Q: What does HSE06 hybrid DFT give for the point defect Al(Y) in cubic Y₂O₃ [No. 206] (charge -1, spin 1/2, on the Y site with 6 O at a mean 2.28 Å, about C1 symmetry, nucleus: Y with 6 O at 2.22 to 2.38 Å, 3.83 Å from the atom with the most spin) (remark: hardly checked against measurements for such a metal; the orbital term is left out, and may be large; the isotropic part lacks core polarization)?
A: The smallest-magnitude principal value of the ⁸⁹Y hyperfine tensor is -12.7 MHz, the intermediate-magnitude principal value of the ⁸⁹Y hyperfine tensor is -13.4 MHz and the largest-magnitude principal value of the ⁸⁹Y hyperfine tensor is -18.9 MHz.

Q: What does HSE06 hybrid DFT give for the Y(Zr)–Ge(Zr) pair in monoclinic ZrO₂ (charge 0, spin 1/2, about C1 symmetry, nucleus: Y with 7 O at 2.16 to 2.59 Å, part of the defect, 4.55 Å from the atom with the most spin) (remark: a lower, rearranged state exists; the isotropic part lacks core polarization)?
A: The smallest-magnitude principal value of the ⁸⁹Y hyperfine tensor is -4.13 MHz, the intermediate-magnitude principal value of the ⁸⁹Y hyperfine tensor is -4.18 MHz and the largest-magnitude principal value of the ⁸⁹Y hyperfine tensor is -8.26 MHz.